Calculated properties

At the r2SCAN ΔSCF on r2SCAN+rVV10 geometries level, a C atom (in C4H10AlO; bonded to 3 H and C; one of 2 alike) of the adsorbed product of the step O-H* + AlMe2(OiPr) → O-AlMe(OiPr)* + CH4 on hydroxylated hexagonal La2O3(0001) surface at a coverage of 10.0 OH nm⁻² (coverage 0.83 × 10¹⁴ cm⁻²) (remark: its lab check passed, but had no case like this; one of several forms of this termination; the surface is metastable, as it has a lower form; the product may have lower forms; a little less sure, as it converged slowly) shows a C 1s core-level binding energy (CLBE, from the surface's pre-adsorption vacuum level, aligned to one measured peak) of 288.98 eV. According to HSE06, aluminum replacing silicon neighboring nitrogen replacing oxygen in hafnium silicate (HfSiO4) (space group I4_1/amd, #141) (q = +1, S = 1/2, approximately C1 symmetry) (remark: this charge is never the stable one) has a net spin magnetization summed over all Al sites of 0.00 electrons, a net spin magnetization summed over all Hf sites of 0.00 electrons, a net spin magnetization summed over all N sites of 0.83 electrons, a net spin magnetization summed over all O sites of 0.16 electrons and a net spin magnetization summed over all Si sites of 0.01 electrons. According to RPBE on r2SCAN geometries, one impact of a neutral 25 eV Ar atom on pristine MgO(100) (incident along the normal, aimed at a point 0.1 Å from the middle of the widest gap between the top atoms, on a line that passes 1.40 Å from O at the top and 1.45 Å from Mg at the top, slab at 0 K, at the moment of the greatest force on the projectile) (remark: not checked against measurements; one trajectory, not a mean) has a potential energy U, with U = 0 for the slab at rest and the projectile infinitely far away of 12.37 eV. According to r2SCAN+rVV10, an As dangling bond (back-bonded to two Ga) near the Al2O3/As-terminated GaAs(001) interface (0.7 Å into the GaAs from interface 1, the upper As-terminated (001) face of GaAs against Al2O3, total charge 0, reaction: among the atoms of As-H + H2O, a step that breaks As-H and O-H and forms As-As, Al-O and H-H) (remark: one path at one site in one model; not checked against measurements) has an energy of reaction (final minus initial state) of -0.65 eV. According to HSE06, Hf on Al's site next to Zn on Al's site in wurtzite AlN (space group P63mc) (charge +1, spin 1/2, about Cs symmetry, nucleus: Hf with 5 N at 2.02 to 2.94 Å, part of the defect, 4.98 Å from the atom with the most spin) (remark: the isotropic part lacks core polarization) has a ¹⁷⁷Hf A-tensor eigenvalue of smallest magnitude of 8.76 MHz, a ¹⁷⁷Hf principal hyperfine coupling constant (middle by magnitude) of 8.93 MHz and a hafnium-177 hyperfine interaction tensor eigenvalue farthest from zero of 11.8 MHz. At the r2SCAN+rVV10 level, an m-ZrO2 (101) slab in vacuum (P21/c, 8 cation layers) (double-sided H2O adsorption, 2 per side per 42 Å² cell) (remark: not checked against measurements; sensitive to the arrangement of H; the k-mesh can miss a band edge) shows a χ (bulk CBM, two-surface average) of 2.98 eV. According to r2SCAN+rVV10, an isolated Ir adatom at the A-type step (square microfacet) of Pd(111) (remark: this method missed its lab check on barriers; the adatom is metastable, as it's lower once it enters or rearranges the surface; functionals disagree on its spin; the slab's magnetism may be an artefact) has a terrace migration energy for hopping, upper terrace of 0.084 eV, a migration barrier along the step bottom, by hopping of 0.716 eV, an energy barrier for an adatom at the upper step edge to hop down to the lower terrace of 0.725 eV, a step-edge (Ehrlich–Schwoebel) barrier for interlayer hopping, descent saddle minus terrace saddle of 0.640 eV, a step-descent barrier by exchange, from the upper step edge of 0.022 eV and an Ehrlich-Schwoebel (ES) barrier, exchange mechanism, as descent saddle minus terrace saddle of -0.063 eV. According to r2SCAN-D4/SMD//B3LYP-D4, HCl etching of the Sn-O bond of the Sn(OH)3-OIn(OH)2(H2O) cluster (model of an In, Ga, Zn or Sn oxide, e.g. IGZO or ITO) in water (reactants plus 3 explicit H2O, preformed etchant complex conc. 1 M, incoming group attaches to the metal first) (remark: this method missed its lab check; includes the metal's uptake of water; the metal may hold too few waters; forms with a further bridge, which can be much lower, were left out) has a G(TS2) − G(separated reactants) for the Sn–O bond-breaking step at 25 °C of -100.4 kJ/mol and a Gibbs free energy of the product complex relative to the separated reactants at 25 °C of -118.0 kJ/mol. According to RPBE//r2SCAN+rVV10, the reaction O-WCl4* + AlEt3 → O-WEtCl3* + AlEt2Cl (ligand swap with a co-reactant; following O-H* + WCl5 → O-WCl4* + HCl; the grafted W is bonded to one O and one OH of the surface) on silanol-terminated SiO2(101) in the α-cristobalite structure, αOH = 4.9 OH/nm² (single silanols only) (in-plane supercell area 1.63 nm²) (remark: not checked against measurements) has an energy of adsorption before reaction, with negative values for bound states of 0.10 eV, an energy of reaction between isolated reactants and isolated products of -1.08 eV, an overall reaction energy at the best site found, separated reactants to separated products of -0.82 eV, a reaction energy excluding product desorption (separated reactants to adsorbed products) of -0.67 eV and a product desorption energy of -0.41 eV. According to r2SCAN+rVV10, one N2 molecule in GeSe (amorphous) (at one cell's bottleneck, in a ring of 8 Ge and 5 Se atoms, centred 2.01 Å from the nearest atom of the undisturbed glass, closest contact N to Se 2.78 Å, at the transition state) (remark: a learned potential made the glass; the barrier is only a lower bound for its path; a lower path may be missing; the top is approximate, as no saddle converged) has a q_Bader(molecule) of -0.15 e, a guest molecule bond length of 1.119 Å, a max. atomic displ. (host atoms) of 0.99 Å and a glass strain energy of 0.85 eV. At the RPBE level, the Cu_Al substitution at the CSL Σ7 (321)[-111] symmetric tilt boundary in NiAl (CsCl structure) (0.92 nm² per solute atom) (remark: not checked against measurements) shows a minimum segregation energy over all sites, relative to a substitutional site in bulk NiAl (negative if bound) of -0.32 eV. At the optB88-vdW//rev-vdW-DF2 level, SiH2I2* → SiH2I* + I* on Co-precovered, Si-terminated CoSi2(111) (5.4 Co/nm²) (slab cell with a surface area of 1.12 nm²) (remark: the same calculation in rev-vdW-DF2 missed its lab check on clean surfaces' barriers; the saddle has no imaginary mode on a rigid slab; the barrier may be too low, as DFT didn't follow the whole path; an earlier saddle may be higher) shows an activation energy of the reverse reaction from the separately adsorbed products of 1.28 eV and a TS energy vs. gas-phase reactant of -2.73 eV. According to HSE06 on r2SCAN+rVV10 geometries, La-doped antipolar orthorhombic Pbca HfO2 with 6.25% La on the cation sites and 1.56% charge-compensating O vacancies on the O sites (polar-phase (111) in-plane lattice, ε∥ = +2%, this phase in its lowest-energy epitaxial orientation, single quasirandom Hf30La2O63 supercell) (remark: not checked against measurements) has a HOMO energy relative to the polar Pca2_1 film, anion-aligned of -0.04 eV and a CBM relative to the polar Pca21 film's CBM, anion-aligned of 0.67 eV. At the PBEsol ΔSCF on r2SCAN+rVV10 geometries level, a surface Si atom (bonded to 3 N, and to Cl of the adsorbate; 0.1 Å below the adsorbate-free surface's top heavy atom) beside the adsorbed product of the step SiCl3* → SiCl2* + Cl* (earlier: Si2Cl6 dissociates at its bond to SiCl3; SiCl3 = trichlorosilyl) on pristine β-Si3N4(0001) (coverage 0.67 × 10¹⁴ cm⁻²) (remark: its lab check passed, but had no case like this; the surface is metastable, as it has a lower form; the product may have lower forms) shows a Si 2p3/2 core-level binding energy (CLBE, from the surface's pre-adsorption vacuum level, aligned to one measured peak) of 106.49 eV and a Si 2p3/2 core-level shift with respect to the substrate line of -0.23 eV. According to DD-RSH-CAM, zinc replacing molybdenum in molybdenite (molybdenum disulfide) (space group P6_3/mmc, #194) has a (-2/-1) CTL below the CBM of 0.36 eV. According to r2SCAN, an In atom (bonded to 6 O; 3.95 Å from the defect) at an O vacancy holding one H (charge +1; as H on metal; the missing O was bonded to 4 In; nearest metals In at 2.1 Å, In at 2.1 Å, In at 2.4 Å, In at 2.5 Å and In at 3.5 Å) in a-In2O3 (remark: not checked against measurements; a learned potential made the glass; without the cell's charged background, about 0.2 eV higher per unit of positive charge; with the core hole its sign may differ) has an initial-state In 1s binding energy relative to the average for indium in the defect-free film of -0.61 eV and a change in the atom's initial-state In 1s binding energy on introducing the defect of 0.11 eV.